Calculated properties

PbZn6Pd7F42 (P1)
functional: r²SCAN0
remark: the magnetic order is undecided
magnetic moment: 0.04 μB/atom